First-principles data

At the optB86b-vdW level, ordered Ta0.5Nb0.5 [P21/m] shows a density of states within about 0.2 eV of the Fermi level of 1.405 states/eV per atom and a mean Fermi velocity of 4.125 10⁵ m/s.

According to DFT-LDA, ZrTiVN3 [Imm2] has a density of states within about 0.2 eV of the Fermi level of 0.555 states/eV per atom.

According to mBEEF, Zr2RuSi2 [P4/mbm] has a density of states within about 0.2 eV of the Fermi level of 0.329 states/eV per atom.

According to DFT-LDA, MgIrP [P-6m2] has a density of states within about 0.2 eV of the Fermi level of 0.452 states/eV per atom.